Simulation summary

We ran r²SCAN on an Si2N• center near the Si3N4/Si(001) interface (3.0 Å into the amorphous Si3N4 from interface 1, total charge 0, reaction: N• + H2 → N-H + H) (remark: one path at one site in one model; the released atom ends up bonded, not free; an end point may not be fully relaxed; only H's modes are counted; not checked against measurements) and found that its ZPE(TS) − ZPE(initial state), H isotope is -0.133 eV, its forward-barrier shift from zero-point motion with deuterium is -0.094 eV, its ZPE correction to the reverse activation energy (H) is -0.184 eV, its change in reverse barrier height due to zero-point energy, D case is -0.130 eV, its ΔE_ZPE (reaction, H) is 0.052 eV and its zero-point energy correction to the reaction energy, with deuterium is 0.036 eV.